With r²SCAN+rVV10, we obtain for an O atom (in ClMoO2; bonded to Mo; accepting an H bond from O; one of 2 alike) of the adsorbed product of the step O-H* + MoO2Cl2 → O-MoO2Cl* + HCl on GaN(0001) with H2O adsorbed on a quarter of the first-layer Ga atoms and OH on all the others (coverage 0.95 per nm²) (remark: the slab has an unscreened polarization field; the surface is metastable, as it has a lower form; the product may have lower forms) an O-Mo bond distance of 1.72 Å, an acceptor···H separation in the H bond accepted from O–H of 1.70 Å and a Δz above the uppermost heavy atom of the adsorbate-free surface of 2.0 Å.

With r²SCAN+rVV10, we obtain for the reaction O-[C3H9Si]* + MoOCl4 → O-MoCl4(O[C3H9Si])* at a full inhibitor layer of (dimethylamino)trimethylsilane (bound by SiMe3(NMe2) + H* → SiC3H9* + C2H7N; 2.7 per nm²) on a-Al2O3 (7.2 OH/nm²) (1.11 nm² cell) (remark: an unconfirmed saddle; one patch of a glass that a learned potential made; the slab has a lower form) a shorter reacting Si–O bond distance at the saddle point of 1.93 Å, a longer active Si-O distance in the transition state of 2.20 Å and a reacting Mo-O distance at the transition state of 1.96 Å.

With rev-vdW-DF2//r²SCAN+rVV10, we obtain for the reaction BuPO3H2 → O2P(OH)Bu* + H* (by O-H scission; BuPO3H2 = butylphosphonic acid) on bare W(110) (1.13 nm² cell) (remark: not checked against measurements) an annealed-surface reaction energy, separated reactants to adsorbed products of -3.40 eV.

Calculations on a free-standing 0.49 nm diameter [110] nanowire of RhAl in Pm-3m (6 atoms per repeat, as Al3Rh3, 300 K, current along the wire) with PBEsol + non-self-consistent spin-orbit coupling on rescaled r²SCAN geometries (remark: not checked against measurements) yield a Sharvin conductance at a Fermi-level offset of -0.2 eV of 2.90 G₀, a Sharvin conductance at a Fermi-level offset of -0.1 eV of 1.58 G₀, a Sharvin conductance at a Fermi-level offset of +0.1 eV of 1.08 G₀ and a Sharvin conductance at a Fermi-level offset of +0.2 eV of 2.56 G₀.

With r²SCAN + Landauer transport, we obtain for Mn at the Σ5 (310)[001] symmetric tilt boundary in body-centred cubic Mo (substituting for Mo, 3.19 solute atoms per nm²) (remark: this method missed its lab check on pure metals' clean boundaries; the functionals differ widely on the added resistance; what a magnetic solute adds depends strongly on the functional; the functionals differ on the solute's moment; may not be converged) a RA_↑ of 1.73 fΩ m² and a spin-down areal resistance of 1.55 fΩ m².

Calculations on a periodic stack of TiO2 and ZrO2 (100) layers sharing one rutile lattice (1 and 3 cation planes in turn, stress-free, space group P2, the ideal rutile cell's axes) with LDA (remark: not checked against measurements; undoped rutile TiO2 comes out much too soft) yield an average polar displacement of Ti along a of 0.000 Å, a mean Ti polar displacement ⟨ub⟩ of 0.000 Å and an average polar displacement of Ti along c of 0.272 Å.

With HSE06-D3//r²SCAN+rVV10, we obtain for ClF3 adsorbed on clean Si(100)-(2×2), primitive cell, buckled dimers (coverage 0.85 per nm², reacted: split into Cl (on Si) and 3 × F (on Si), 3 Cl-F bonds opened) (remark: the same calculation in r2SCAN+rVV10 missed its lab check) a reactive adsorption energy E_ads vs. gas-phase adsorbate (more negative = stronger binding) of -14.98 eV.

Calculations on an O atom (of a hydroxyl; neighbours In at 2.18 Å (which has 6 O), In at 2.19 Å (6 O); H at 0.981 Å; 0.98 Å from the defect) at interstitial H (charge +1; as a hydroxyl; nearest metals In at 2.7 Å, In at 2.7 Å, In at 2.7 Å, Ga at 3.0 Å and In at 3.3 Å) in a-InGaO (In:Ga = 1:1) with r²SCAN ΔSCF (remark: a learned potential made the glass; without the cell's charged background, about 0.2 eV higher per unit of positive charge) yield an O 1s core-level binding energy shift relative to the O average in the defect-free film of 0.78 eV.

Calculations on the reaction In (adatom) + Al (top layer) → In (top layer) + Al (adatom) (an adatom's exchange into the top layer) on clean AlAs(110) surface (1.36 nm² cell) with r²SCAN+rVV10 (remark: not checked against measurements) yield a reaction energy (ΔE_rxn) of 1.10 eV and a reaction energy to the product, at the best site found of 1.00 eV.

With LDA + Kubo-Greenwood on PBEsol geometries, we obtain for randomly placed O atoms on N sites in TiN in Fm-3m (2.9 per 100 lattice sites, or 6% of the N sites, atoms at rest, averaged over directions) (remark: not checked against measurements) a residual resistivity ρ0 of 13.6 micro-ohm cm and a concentration-normalised residual resistivity of the defects of 4.7 μΩ cm per % of sites.

With a collision-limit estimate on CCSD(T)//PBE0-D3(BJ), we obtain for the gas-phase reaction AlMe2(nBu) → AlMe2 + nBu (remark: not checked against measurements) an upper-limit estimate of log10(k∞ / s⁻¹) at T = 200 °C of -16.3, an upper-limit estimate of log10(k∞ / s⁻¹) at T = 300 °C of -9.9 and an upper-limit estimate of log10(k∞ / s⁻¹) at T = 400 °C of -5.5.

Calculations on the gas-phase electron-impact dissociative ionization SiCl(SH) + e⁻ → SH⁺ + SiCl + 2e⁻ with B2GP-PLYP-D3(BJ)//ωB97X-D3(BJ) (remark: not checked against measurements) yield a thermochemical reaction threshold ΔE(0 K) of 13.89 eV.

With r2SCAN, we obtain for the point defect Ti(Si) in sinoite (N2OSi2) (charge 0) (remark: such values missed their lab check) an O 1s EB(defective) − EB(pristine) in the initial-state picture for an atom 1.8 Å from the defect centre of -0.18 eV, a mean N 1s BE shift vs. defect-free bulk in the initial-state approximation (2 atoms 1.9 Å from the defect centre, lower-valued of 2 groups at this distance) of -0.19 eV, an initial-state ΔEB(N 1s) w.r.t. perfect crystal (one atom at r = 1.9 Å from defect center, higher-valued of 2 site types at this r) of -0.10 eV, an initial-state ΔEB(N 1s), defective minus perfect crystal, for a single atom 3.2 Å from the defect centre (lower signed value of 2 site types there) of 0.07 eV, an initial-state ΔEB(N 1s) w.r.t. perfect crystal (one atom at r = 3.2 Å from defect center, higher-valued of 2 site types at this r) of 0.13 eV and an O 1s EB(defective) − EB(pristine) in the initial-state picture for an atom 3.3 Å from the defect centre of 0.05 eV.

Calculations on an isolated system of one neutral carbon atom and one neutral sulfur atom (lowest electronic state found, positive if the S end is positive) with scalar-relativistic r²SCAN yield a μ(R = 0.35 Å) of -3.31 D, a μ(R = 0.4 Å) of -3.23 D, a μ(R = 0.45 Å) of -3.11 D, a μ(R = 0.5 Å) of -2.97 D, a μ(R = 0.6 Å) of -2.69 D and a μ(R = 0.7 Å) of -0.06 D.

With r²SCAN + a Boltzmann size-effect model, we obtain for B4V3 in Immm ((010) top surface, current along [100], single crystal with fully diffuse surfaces) (remark: not checked against measurements; its bulk resistivity comes from a calculation that missed its lab check) a 295 K resistivity of a square nanowire, 5 nm × 5 nm cross-section of 24.2 micro-ohm cm, a 295 K resistivity of a square nanowire, 10 nm × 10 nm cross-section of 16.1 micro-ohm cm and a 295 K resistivity of a square nanowire, 20 nm × 20 nm cross-section of 12.1 micro-ohm cm.

With rev-vdW-DF2, we obtain for the bond-breaking step that turns adsorbed CH3OH into adsorbed CH2OH plus hydrogen adatom on Al/Co-terminated CoAl(110) (remark: not checked against measurements) a reaction energy for separately adsorbed reactants and products of -0.47 eV.

With r2SCAN, we obtain for Pd in Fm-3m (in tension along [110], other stresses relaxed) (remark: a lower, probably false magnetic state was set aside; run without spin, though a magnetic state lies lower at the highest stress) a minimum eigenvalue of the acoustic tensor at 8.8% tensile strain of 6.4 GPa.

With r2SCAN, we obtain for niobium at the coincidence-lattice interface of molybdenum (110) with the oxygen-terminated (0001) face of α-quartz SiO2 (substituting on the most compressed Mo site, one solute atom per 1.19 nm², matched at 17:6 surface cells, rotated by 4.7°, SiO2 strained by -0.9% and -4.3%) (remark: not checked against measurements; an idealized interface, with no sites tried inside the SiO2; the partner has distorted) a solute segregation energy, referenced to a substitutional site in bulk Mo (negative values favour segregation) of -0.65 eV.

Calculations on the reaction SiH3CH3(g) → SiH2CH3* + H* (dissociative adsorption) at the two atoms of one dimer (bare Ge and bare Ge) on H/Si(001)-(2×1), H-covered everywhere but the reaction site (2.36 nm² cell) with r²SCAN+rVV10 (remark: this method missed its lab check on barriers) yield an activation barrier relative to the adsorbed state of 0.51 eV, a ΔETS with reactants at infinite separation as reference of 0.05 eV, a reverse reaction barrier of 1.93 eV and an effective energy barrier (largest climb from any state to any later state on the path) of 0.51 eV.

Calculations on the aqueous equilibrium [Ga(H2O)6]³⁺ + NCS⁻ ⇌ [Ga(NCS)(H2O)5]²⁺ + H2O (ligand, in any protonation state: thiocyanate) with PBE0-D3(BJ)/SMD//B3LYP-D4 with 12 explicit outer waters (remark: the same calculation in ωB97M-V/SMD missed its lab check; the method's mean absolute error on like measurements is 2.2 log units) yield a binding constant expressed as log10 K at 25 °C of -1.8.

Calculations on the gas-phase dissociative electron attachment e⁻ + HfCp2Br → HfCpBr + Cp⁻ with r²SCAN-D4//ωB97X-D3(BJ) (remark: not checked against measurements; a ground state's spin is unsure) yield a thermochemical reaction threshold ΔE(0 K) of 2.83 eV.

With PBE0-D3(BJ)//ωB97X-D3(BJ), we obtain for the gas-phase dissociation Ni(CO)3(SMe2) → Ni(CO)2(SMe2) + CO (remark: not checked against measurements) a BDE at 0 K of 1.13 eV.

With r²SCAN + T-matrix and Boltzmann transport, we obtain for the point defect B(Hf) in monoclinic HfO2 (charge -1, B relaxed off the site, like an interstitial beside a vacancy, no free-carrier scattering, averaged over directions) (remark: this method missed its lab check on dopants that give free carriers; the defect's scattering is probably a little low; the host's anharmonic force constants fit less well than usual) a critical defect density nc for a 10% loss of lattice thermal conductivity (LTC) at 300 K of 3e+19 cm^-3 and a critical defect density nc for a 50% loss of lattice thermal conductivity (LTC) at 300 K of 4.2e+20 cm^-3.

With ωB97M-V//ωB97X-D3(BJ), we obtain for gaseous IrCp(CO)2 (name: dicarbonyl(cyclopentadienyl)iridium) a C 2p character of the excess-electron orbital in the relaxed anion of 42 %, an Ir 5d character of the excess-electron orbital in the relaxed anion of 27 %, a C 2s character of the excess-electron orbital in the relaxed anion of 12 %, an O 2p character of the excess-electron orbital in the relaxed anion of 11 %, a proportion of the added electron's orbital lying outside the occupied shells of the free atoms at the optimized anion geometry of 8 % and a root-mean-square radius of the excess electron's orbital at the optimized anion geometry of 2.3 Å.